Computed values

Compound; System; Functional; Remark; Result
amorphous InGaZnO₄ cooled from the melt at 3 K/ps; "metal with a share of the trapped electrons at interstitial H (charge -1; with two electrons trapped on metals)"; LAK ΔSCF on r2SCAN geometries; "not checked against measurements; a learned potential made the glass; some sites may ionize in a larger cell; most sites include a lasting rearrangement of the glass; most sites are probably less stable than at charge +1"; "Ga 2p ΔBE spread (1σ over the 11 selected sites that are Ga) 0.30 eV; Zn 2p ΔBE spread (1σ over the 6 selected sites that are Zn) 0.14 eV"
amorphous In-Ga-Zn oxide (In:Ga:Zn = 3:1:2); "nearest metal to an H on metal at an O vacancy holding one H (charge -1; with two electrons trapped on metals)"; LAK ΔSCF on r2SCAN geometries; "not checked against measurements; a learned potential made the glass; most sites may ionize in a larger cell; most sites are probably less stable than at charge +1"; "Ga 2p ΔBE spread (1σ over the 4 selected sites that are Ga) 0.34 eV; Zn 2p ΔBE spread (1σ over the 9 selected sites that are Zn) 0.29 eV"
a-InGaZnO (In:Ga:Zn = 2:3:1); nearest metal to an H on metal at interstitial H (charge -1); HSE06 ΔSCF on r2SCAN geometries; "not checked against measurements; a learned potential made the glass; most sites include a lasting rearrangement of the glass; most sites probably have a lower form"; Ga 2p ΔBE spread (1σ over the 15 selected sites that are Ga) 0.28 eV
indium gallium oxide (amorphous, 2 In per 1 Ga); nearest metal to an H on metal at an O vacancy holding one H (charge +1); r2SCAN ΔSCF; "not checked against measurements; a learned potential made the glass; some sites aren't minima in HSE06; some sites include a lasting rearrangement of the glass"; Ga 2p ΔBE spread (1σ over the 14 selected sites that are Ga) 0.26 eV